Computed values

lutetium magnesium selenide (Lu2MgSe4) (Fd-3m, cubic)
functional: r2SCAN
electronic dielectric permittivity εel (r2SCAN meta-GGA): 5.66

Co-In compound Co4In13 (C2/m, monoclinic), (001) face
functional: r2SCAN
surface energy: 0.54 J/m^2

Ac-Pt-In compound AcPt2In (Pnma, orthorhombic), v_Pt^0
functional: r2SCAN
vacancy-induced change in total magnetic moment: 0.00 μ_B

RbSb2Se4 (P-1, triclinic), (110) face
functional: r2SCAN+rVV10
surface energy: 0.31 J/m^2

potassium tantalum selenide (K3TaSe4) (Pnma, orthorhombic)
functional: HSE06
calculated smallest direct gap: 3.05 eV

barium magnesium tin oxide (Ba7MgSn12O32) (Cm, monoclinic)
functional: r2SCANh
net magnetization: 0.00 μB per atom

barium aluminum oxide (Ba3AlO) (Pm-3m, cubic)
functional: r2SCAN
maximum magnetic moment on an individual atom: 0.33 μ_B
spontaneous magnetization: 0.05 T
abs((N_↑ − N_↓)/(N_↑ + N_↓)) at EF: 42 %
energy advantage of parallel spin alignment over the best alternative arrangement: 18 meV per magnetic atom

ordered Ga0.875Al0.125As (F-43m, cubic), (110) face
functional: band alignment in G0W0 (on r2SCAN's bands)
E_vac − E_VBM at the G0W0 level: 5.84 eV
electron affinity χ at the G_0W_0 level: 4.16 eV
CBM energy above the H⁺/H₂ redox level at pH 7 (G₀W₀): -0.14 eV
G0W0 driving force for oxygen evolution at pH 7: 0.59 eV
lower of the G0W0 driving forces for HER and OER on the most stable facet at pH 7: -0.14 eV

cobalt nickel silicide (CoNiSi2) (P21/m, monoclinic), (101) face, NM calculation
functional: r2SCAN
vacuum work function: 5.12 eV

brownmillerite (Ca2FeAlO5), v_Al^0
functional: r2SCAN
vacancy-induced change in total magnetic moment: 1 μ_B

lanthanum aluminum oxide (La4Al3O10) (I4/mmm, tetragonal), (001) face
functional: r2SCAN
Ead (intact CH4, r2SCAN): -0.08 eV

Hf3CP (Cmcm, orthorhombic), (011) face
functional: r2SCAN
surface energy: 2.14 J/m^2